First-principles data

Crystal, Symmetry, Case, Functional, Remark, Average electron effective mass [m₀]
Ir2 Mg1 O4, Fd-3m, (001) in-plane biaxial strain of +1%, PBEsol, doubtful, 0.52
ordered Hf0.25Ti0.75O2, C222, uniaxial strain ε = +1.2% along [010], PBE, -, 0.68
thenardite (Na2SO4), -, -, PBEsol, -, 0.52
orthorhombic ZnSiN2, -, uniaxial strain ε = +1.5% along [100], optB88-vdW, -, 0.33